Computed values

We ran RPBE ΔSCF on r²SCAN+rVV10 geometries on an F atom (bonded to C; one of 6 alike) of intact adsorbed hexafluoroacetylacetone (enol) on bare Al(111) (coverage 0.91 per nm²) (remark: its lab check passed, but had no case like this; the hole is probably overscreened in this small cell) and found that its core-level F 1s binding energy (from the Fermi level, calibrated to one measured line) is 688.24 eV.